First-principles data

LAK ΔSCF on r2SCAN geometries gives an O atom (neighbours Zn at 1.88 Å (which has 4 O), In at 2.02 Å (5 O), In at 2.12 Å (6 O); 3.77 Å from the defect) at an O vacancy holding one H (charge +1; as H on metal; the missing O was bonded to 1 In, 1 Ga and 2 Zn; nearest metals Zn at 1.9 Å, In at 2.0 Å, Ga at 2.9 Å, Zn at 3.5 Å and Zn at 3.6 Å) in amorphous 5:1:6 indium-gallium-zinc oxide (remark: not checked against measurements; a learned potential made the glass; includes a lasting rearrangement of the glass; without the cell's charged background, about 0.2 eV higher per unit of positive charge) an O 1s XPS binding energy shift vs. the mean over O atoms in the defect-free film of -0.67 eV.

RPBE-D3//r2SCAN+rVV10 gives SiMe2(NMe2)2 adsorbed on amorphous Al2O3 with 7.2 OH per nm² (coverage 0.90 per nm², intact) (remark: not checked against measurements; one small patch, and a learned potential made the glass; the surface is metastable, as it has a lower form) an adsorbate binding energy Eb (more negative = stronger binding) of -1.40 eV.

HISS gives a Si dangling bond (backed by three Si, a model of the Pb1 centre) with added O near the interface of interface between SiO2 and Si(001) (0.7 Å into the Si from interface 2) (remark: one site in one model; the site was built around H, so may be tight; a lower structure may be missing; not checked against measurements) an Eb(O) at constant q = -1 (vs. free O atom, Eb > 0 means bound) of 5.39 eV.

r2SCAN+rVV10 gives polar orthorhombic (Pca21) ZrO2 with 12.5% Ce on the cation sites, the dopants clustered on neighbouring sites (stress-free, Zr28Ce4O64 cell) an average AIM (Bader) charge of Ce of 2.42 e, an average AIM (Bader) charge of Zr of 2.69 e and an average AIM (Bader) charge of O of -1.33 e.

RPBE//rev-vdW-DF2 gives NH-precovered Ir(111) (7.8 NH per nm²) with adsorbed NH2NH (1.03 nm² cell) (remark: the same calculation in rev-vdW-DF2 missed its lab check on clean surfaces; the layer rearranges into a higher form than its reference, and a lower one may exist) an energy of formation from NH3(g) and H2(g) of 2.75 eV and a ΔE_ads relative to the clean surface (positive = weaker adsorption) of 1.34 eV.

HSE06 on r2SCAN geometries predicts that a Ga atom (bonded to 4 O at 1.83 to 1.86 Å) (the higher in coupling of 2 such) in amorphous InGaZnO4 of low density (4.75 g/cm³) (defect-free, quenched sample 8) (remark: such values missed their lab check; a learned potential made the glass) has a C_Q(⁷¹Ga) of -7.2 MHz.

DFT (r2SCAN) gives the Σ57 (558)[1-10] symmetric tilt grain boundary in bcc Ta (remark: not checked against measurements) an ideal brittle fracture energy of the perfect lattice on the GB planes of 5.89 J m⁻².

a collision-limit estimate on CCSD(T)//PBE0-D3(BJ) with Lindemann falloff gives the gas-phase reaction SiI3CH3 → SiI2CH3 + I (remark: not checked against measurements) a log10 of the upper-bound first-order rate constant (s⁻¹) at 300 °C under 100 Pa of N2 of -9.3.

DD-PBE0 on HSE06 geometries gives an interstitial Nb atom (Nb_i) in Si (charge +2, spin 3/2, about Td symmetry, nucleus: Si with 4 Si at 2.35 to 2.36 Å, 4.54 Å from the atom with the most spin, mean of 12 alike) (remark: sensitive to the k-mesh; the isotropic part lacks core polarization) a Si-29 contact hyperfine constant of -1.98 MHz and an anisotropic ²⁹Si hyperfine constant b (A∥ = a + 2b) of 0.15 MHz.

r2SCAN on r2SCAN+rVV10 geometries predicts that a Cl atom (bonded to Si) of intact adsorbed SiMeCl3 on bare RuAl(110) surface (coverage 1.00 per nm²) (remark: at best metastable, as a reacted form is lower) has a ground-state Bader charge of Cl of -0.74 e.

DD-PBE0 gives a single N-for-O substitution in an amorphous oxide with cation composition In:Ga:Zn = 2:2:1 (at an O site originally bonded to Zn at 1.91 Å, In at 2.14 Å, In at 2.18 Å, In at 2.25 Å, Fermi level at the conduction band minimum, against ½N2 and ½O2) (remark: a learned potential made the glass; not checked against measurements, and a related check on crystals missed; a single hole may be bound too weakly; one site in one model) an E_form, charge state 0 of 4.98 eV.

PBEsol ΔSCF on r2SCAN geometries gives the F–As complex (F_N–As_N) in GaN (charge 0, atom: As with 4 Ga at 2.27 to 2.33 Å, part of the defect) (remark: such values missed their lab check) an As 3d BE shift referenced to the arsenic-on-gallium defect with charge +2 of -4.67 eV.

DFT-PBEsol gives interstitial O in a stack of amorphous Al2O3 between W(110) electrodes with 6.2 more O per nm² (1.3 Å from the electrode's outer plane at interface 2, 8.8×10¹³ per cm²) (remark: one site in one model; only its sign was checked against measurements) a shift of the metal/oxide barrier for electrons (positive toward higher effective work function) of 0.06 eV.

r2SCAN+rVV10 on rescaled rev-vdW-DF2 geometries gives a substitutional Ga atom in the top layer of Al(111) (remark: the same calculation in rev-vdW-DF2 missed its lab check on pure metals) a substitutional incorporation energy (Ga source: gaseous GaH3 minus 3/2 H2, Al sink: crystalline Al) of -1.59 eV and an E_segr from a like site at 4.7 Å depth to this site (negative if exothermic) of -0.21 eV.

DFT (r2SCAN) predicts that a Ga atom (bonded to 4 O at 1.82 to 1.86 Å) in amorphous 1:4:1 indium-gallium-zinc oxide (defect-free, quenched sample 1) (remark: such values missed their lab check; a learned potential made the glass) has a C_Q(⁷¹Ga) of 9.2 MHz and an asymmetry parameter η of the electric field gradient tensor of 0.35.

HSE06 on r2SCAN geometries gives an O atom (bonded to 4 In at 2.15 to 2.22 Å) in amorphous In-Zn oxide (In:Zn = 2:1) (defect-free, quenched sample 2) (remark: such values missed their lab check; a learned potential made the glass; the sign means little, as η is near 1) a C_Q (e²qQ/h) of ¹⁷O of -1.99 MHz.

DFT (LDA) gives perovskite SrHfO3 with 1 Sc substituting for Hf and 1 H interstitial per 8 formula units (lowest arrangement found, stress-free, space group P1, pseudocubic axes a ≤ b ≤ c, single domain at 0 K and fixed strain) (remark: the same calculation in r2SCAN+rVV10 missed its lab check) an avg. static dielectric constant κ of 26.4, a static dielectric constant along a of 24.3, a static κ along the b axis of 26.0 and a static dielectric constant along c of 29.0.

transition-state theory on r2SCAN+rVV10 predicts that the reaction PH3(g) → PH2* + H* (dissociative adsorption; PH2 goes to the Si atom and H to the Sn atom) at the two atoms of one dimer (bare Si and bare Sn) on 2×1 reconstruction of the clean Si(001) surface (2.36 nm² cell) (remark: this method missed its lab check on barriers) has a log₁₀ of the rate of crossing the barrier from the gas, per free site, in s⁻¹, at p = 1 Torr and T = 400 °C of 4.2, a log₁₀ of the rate of crossing the barrier from the gas, per free site, in s⁻¹, at p = 1 Torr and T = 600 °C of 3.8, a log₁₀ of the rate of crossing the barrier from the gas, per free site, in s⁻¹, at p = 1 Torr and T = 800 °C of 3.5, a log₁₀ of the rate of crossing the barrier from the gas, per free site, in s⁻¹, at p = 1 Torr and T = 1000 °C of 3.4, a log10 of the rate constant in s⁻¹ from the adsorbed state at 400 °C of 4.8 and a log10 of the rate constant in s⁻¹ from the adsorbed state at 600 °C of 6.6.

RPBE-D3//r2SCAN+rVV10 predicts that HfCl4 adsorbed on fluorinated MgO(111), with 13.1 bridging F per nm² (coverage 1.09 per nm², intact) (remark: not checked against measurements) has an adsorbate binding energy Eb (more negative = stronger binding) of -0.46 eV.

rev-vdW-DF2 with HSE06 band edges predicts that P incorporated on the O sublattice (P_O) in ZrO2 (space group P4_2/nmc) (with the pure elements as reservoirs) (remark: an unsure finite-size correction; not checked against measurements) has an E_form (EF at midgap) of 3.82 eV and an energetically most favorable charge state, Fermi level halfway between VBM and CBM of 7 e.

HISS + one-dimensional multiphonon theory with HSE06 coupling gives Ag incorporated on the Si sublattice (Ag_Si) in 4H-SiC (space group P6_3mc) (on the hexagonal site of Si, net spin 2 μB at charge +1 and 3 μB at charge 0) (remark: such values missed their lab check badly, and real capture can be far faster) a hole capture cross section by direct multiphonon emission at 300 K for the defect in charge state 0 of 5.4e-15 cm².

PBE0-D3(BJ)//ωB97X-D3(BJ) predicts that the gas-phase dissociative ionization e⁻ + SiMe3(SH) → SiMe2(SH) + CH3⁺ + 2 e⁻ (remark: not checked against measurements) has a reaction threshold energy from thermochemistry at 0 K of 13.71 eV.

RPBE predicts that chlorine on Al sites in the RuAl(110) / Ta-terminated WC-type TaN(0001) coincidence interface (one solute atom per 1.51 nm², matched at 6:10 surface cells, rotated by 24.7°, TaN strained by 1.6% and -0.5%) (remark: not checked against measurements; an idealized interface, with no sites tried inside the TaN) has a minimum segregation energy over all sites, relative to a substitutional site in bulk RuAl (negative if bound) of -1.44 eV.

r2SCAN + dilute-defect thermodynamics predicts that interstitial Al in Al2Sc (space group Fd-3m) (Al-Sc dumbbell on Sc's site, oriented about ⟨1-11⟩) (remark: not checked against measurements) has an effective formation energy at 300 °C in the stoichiometric crystal of 3.95 eV, an E_f^eff (300 °C, 0.2 at.% excess Al) of 3.42 eV and an E_f^eff (300 °C, 0.2 at.% excess Sc) of 4.48 eV.